| formula | symmetry | theory | remark | result |
|---|---|---|---|---|
| (111) Y₂ZnSe₄ surface | Pnma | r²SCAN+rVV10 | - | γ_surf 0.72 J/m2 |
| Ti₂Ni₃Sb₃ | Imm2 | r²SCAN | - | density ρ 7.07 g/cm^3; signed distance to the hull of all other phases (positive above) 51 meV atom⁻¹; cohesive energy (E_coh) 4.40 eV/atom; DOS at the Fermi level 0.46 per eV per atom |
| (10-1) Sc₂TiO₅ surface | C2/c | band alignment (HSE06, as a correction to r²SCAN) | about 0.9 eV more on a face of like energy | Ev(GaAs) − Ev at the HSE06 level 2.21 eV |
| Mg₃Ni₃Al₂ | P4/mmm | r²SCAN, Reuss's bound at 300 K | - | r2SCAN Reuss-averaged bulk modulus at 300 K 77.8 GPa |